{"compound": "Cs2AlH4F", "space_group": "P4/mmm", "method": "DFT-LDA", "B_0 [GPa]": 29}